DFT results

| Formula | Space group | Functional | Conduction-band effective mass [m_0] |
|---|---|---|---|
| C8H16Au2N8Pt | P-1 | r2SCAN+rVV10 | 0.54 |